First-principles data

crystal	space group	system	functional	remark	result
step in which surface-bound cyclopentadienyl reacts with one O adatom to leave the CCHCHCHCH ring and OH bound to Ir(211)	-	-	r²SCAN+rVV10//rev-vdW-DF2	the same calculation in rev-vdW-DF2 missed its lab check	ΔE‡ from the separately adsorbed reactants 1.81 eV
monoclinic hafnium dioxide	#14	C atom occupying a Hf lattice site, uncharged, C shifted off its lattice site, akin to an interstitial next to a vacancy, 1E20 defects per cm³, mean over directions	PBEsol (partly with r²SCAN force constants) + T-matrix and Boltzmann transport	the same calculation in r2SCAN missed its lab check; the host's anharmonic force constants fit less well than usual	κ_lat(200 K) 13.2 W/(m·K); κ_lat(400 K) 7.46 W/(m·K); κ_lat(600 K) 5.40 W/(m·K)
hydrogenated amorphous silicon carbide (SiC:H) with 42% H (modelled as Si40C44H60)	-	reaction Si-Si + HCl → Si-Cl + H-Si of one molecule with one Si-Si bond, at one 2.39 Å bond picked as typical, with the attacked Si bonded to 2 C and 2 Si, and the leaving Si to 1 H, 2 C and 1 Si at angles of 98°, 116° and 116° to the bond	PBE0-D3(BJ) on r²SCAN+rVV10 geometries	the same calculation in r2SCAN+rVV10 missed its lab check on reaction energies; the glass is a bond-switching model	ΔE_r with respect to the isolated gas molecule and the empty glass host (exothermic if < 0) -0.57 eV
Ni(CO)₄ on Ni/Si-terminated NiSi(111)	-	-	detailed balance with unit sticking on r²SCAN+rVV10//rev-vdW-DF2	the same calculation in rev-vdW-DF2 missed its lab check on binding energies; some starts fell apart, so it may be short-lived	log10 of the desorption rate constant in s⁻¹ at 200 °C 3.2; log10 of the desorption rate constant in s⁻¹ at 300 °C 5.8; log10 of the desorption rate constant in s⁻¹ at 400 °C 7.6
non-crystalline Al₂O₃ with 7.2 surface OH groups per square nanometer	-	reaction O-[C4H12NSi]* + MoF6 → O-MoF5* + [C4H12NSi]F at a full inhibitor layer of bis(dimethylamino)dimethylsilane (bound by SiMe2(NMe2)2 + H* → SiC4H12N* + C2H7N; 1.8 per nm²), less one molecule per cell,, 1.11 nm² supercell	optB88-vdW//r²SCAN+rVV10	not checked against measurements; one patch of a glass that a learned potential made; other bonds change too; the slab has a lower form	adsorbed-product state energy with respect to the isolated reactants -1.57 eV; E(separated products) − E(separated reactants) -0.55 eV
isolated neutral Na–Ag diatomic system	-	lowest-energy electronic state found	scalar-relativistic r²SCAN	-	highest occupied orbital eigenvalue ε_H at 1.1 Å -3.31 eV; highest occupied orbital eigenvalue ε_H at 1.2 Å -3.54 eV; highest occupied orbital eigenvalue ε_H at 1.3 Å -3.82 eV; highest occupied orbital eigenvalue ε_H at 1.4 Å -4.05 eV; highest occupied orbital eigenvalue ε_H at 1.5 Å -4.20 eV; highest occupied orbital eigenvalue ε_H at 1.6 Å -4.29 eV
heterostructure of SiO₂ on 4H-SiC with (1-100) substrate orientation	-	mean line of the regular C atoms inside the 4H-SiC in a stack	PBEsol ΔSCF on HSE06 geometries	one small model of the interface	carbon 1s photoelectron binding energy E_b below the 4H-SiC valence-band top, calibrated to one experimental reference line 282.28 eV
reaction 13 AlH(CH3)2(g) + TiF4(g) → Al3Ti(s) + 6 Al(CH3)3(g) + 4 Al(CH3)2F(g) + 13/2 H2(g)	-	-	CCSD(T) with measured sublimation enthalpies and rev-vdW-DF2's formation energy of the solid	-	heat of reaction at 298 K (ΔH) -8.10 eV
wurtzite zinc monoxide	-	vacancy–N defect pair (V_Zn–N_O), charge state 0, total spin 1/2, approximate point group C1	HSE06	this charge is never the stable one	total net spin on nitrogen atoms 0.71 electrons; total net spin on oxygen atoms 0.26 electrons; total net spin on zinc atoms 0.03 electrons
H adatom on Rh(111) precovered with 7.9 CO per nm²	-	surface cell area 1.01 nm²	rev-vdW-DF2	-	net Bader charge of the adsorbate -0.11 e; Δφ on adsorption -0.14 eV; highest harmonic vibrational frequency of the adsorbate 1121 cm⁻¹
SiO₂ on Si₀.₇₅Ge₀.₂₅(001) strained to the silicon lattice	-	Si dangling bond (backed by two Si and one Ge, a centre of the Pb family) near the interface, depth in Si₀.₇₅Ge₀.₂₅ = 0.9 Å, relative to interface 1	HISS	one site in one model; shallow levels aren't counted	thermodynamically stable charge state for E_F at the Si₀.₇₅Ge₀.₂₅ valence band maximum 0.00 e; equilibrium charge state with E_F at the conduction band edge of Si₀.₇₅Ge₀.₂₅ -1 e
an adlayer of WCp on W(110)	-	1.14 nm² cell	r²SCAN+rVV10//rev-vdW-DF2	not checked against measurements	mean formation energy per adsorbate at 0.9 per nm², against W(s), CH₄(g) and H₂(g) 5.37 eV; mean formation energy per adsorbate at 3.5 per nm², against W(s), CH₄(g) and H₂(g) 4.77 eV; mean formation energy per adsorbate at 5.3 per nm², against W(s), CH₄(g) and H₂(g) 5.90 eV
alpha-trisilicon tetranitride	-	C atom occupying a Si lattice site, substitutional on Wyckoff letter c (multiplicity 6), nitrogen coordination number 4, mean neighbour distance 1.74 Å	r²SCAN with HSE06 band edges	-	highest stable defect charge state 0.00 e; lowest value of q among the stable charge states -2 e
amorphous InGaZnO4 (cooled at 3 K/ps)	-	In atom (bonded to 6 O; to 5 O without the defect; 3.60 Å from the defect) at interstitial H (charge -1; as a hydroxyl; nearest metals Zn at 2.5 Å, Zn at 2.6 Å, Ga at 2.7 Å, Zn at 2.8 Å and Ga at 3.2 Å)	r²SCAN	such values missed their lab check, which had only other elements; a learned potential made the glass; metals trap two of the electrons, and in HSE06 such forms are almost never as stable as charge +1; includes a lasting rearrangement of the glass	C_Q (e²qQ/h) of ¹¹⁵In -148 MHz; asymmetry η_Q of the quadrupole coupling tensor 0.39
gaseous BiO⁺	-	singlet, cation of: bismuth monoxide	ωB97X-D3(BJ)	-	Bi-O internuclear distance 1.829 Å
excess Pb atom dissolved in fluorosilicate glass (SiOF) at 7% F	-	averaged over the lowest-energy site in each cell	PBEsol on r²SCAN geometries	not checked against measurements; the glass is a bond-switching model	(+1/+2) defect level above the top of the valence band 2.34 eV; (0/+1) defect level above the top of the valence band 4.10 eV
amorphous indium-zinc oxide (1:3 In:Zn)	-	Zn atom (bonded to 4 O; to 5 O without the defect; 2.38 Å from the defect) at an O vacancy (charge 0; the missing O was bonded to 1 In and 3 Zn; nearest metals Zn at 1.7 Å, Zn at 1.9 Å, In at 2.2 Å, Zn at 2.4 Å and Zn at 3.1 Å)	LAK on r²SCAN geometries	such values missed their lab check; a learned potential made the glass; it may ionize in a larger cell; the sign means little, as η is near 1	⁶⁷Zn C_Q -23.8 MHz
gaseous YCl2Br⁺	-	doublet, cation of: bromodichloroyttrium	ωB97X-D3(BJ)	-	center-to-ligand d_min(Y–Cl) 2.348 Å; longest center-to-ligand Y–Cl distance 2.462 Å; Y-Br internuclear distance 2.669 Å; Br-Y-Cl bond angle (min.) 66 deg; largest ∠Br–Y–Cl 115 deg; chlorine–yttrium–chlorine angle 117 deg
the gas-phase dissociation Zr(OMe)4(NH3) → Zr(OMe)3(NH3) + OCH3	-	-	PBE0-D3(BJ)//ωB97X-D3(BJ)	not checked against measurements	bond dissociation energy at 0 K 4.60 eV
dissociation of adsorbed BH₂Cl into adsorbed BH₂ and Cl on Mo(110)	-	-	rev-vdW-DF2	not checked against measurements	ΔE_rxn (species adsorbed separately) -0.92 eV
reaction CuCl* → Cu* + Cl* on Al-terminated θ-CuAl2(001) precovered with 6.8 CH3 per nm²	-	surface cell area 1.46 nm²	optB88-vdW//rev-vdW-DF2	this method puts whole depositions too far uphill; the surface itself rearranges; the layer rearranges into a higher form than its reference, and a lower one may exist; an adsorbed state may be short-lived; an adsorbed atom has sunk below the surface	ΔE_rxn (species adsorbed separately) -0.47 eV
Ni(CH₂CHCH₂)₂ + CH₃OH → Ni(CH₂CHCH₂)(CH₃O) + CH₃CHCH₂ (gas-phase protonolysis)	-	-	ωB97X-D3(BJ)	-	distance between the newly bonded Ni and O atoms in the first product 1.74 Å; Ni–O Mayer bond order in the first product (new bond) 0.88; net atomic charge of Ni in the first product by Hirshfeld partitioning 0.21 e; H-C bond length in the second product (bond formed by the reaction) 1.10 Å; Mayer bond index for the H-C bond formed in the second product 0.96
Ca2MgPd2	Immm	-	r²SCAN with spin–orbit coupling	not checked against measurements	specific Sharvin conductance, (001) plane 0.427 ×10¹⁵ S/m²; specific Sharvin conductance, (100) plane 0.531 ×10¹⁵ S/m²; specific Sharvin conductance, (010) plane 0.527 ×10¹⁵ S/m²; specific Sharvin conductance, (110) plane 0.551 ×10¹⁵ S/m²; specific Sharvin conductance, (101) plane 0.545 ×10¹⁵ S/m²; specific Sharvin conductance, (011) plane 0.518 ×10¹⁵ S/m²
vacancy-compensated Al-doped Pca2₁ HfO₂, Al on 6.25% of cation sites and vacancies on 1.56% of O sites	-	(001) film with ε_xx = ε_yy = -3% in the film plane, one Hf₃₀Al₂O₆₃ SQS supercell, homogeneous reversal, former spacer layers carrying the polarization afterwards and former polar layers acting as spacers	LDA	the same calculation in r2SCAN+rVV10 missed its lab check; real films switch at far lower fields	intrinsic switching field from the maximum slope of the energy path, forward 11.9 MV/cm; intrinsic E_c from the steepest slope of the path (backward) 9.5 MV/cm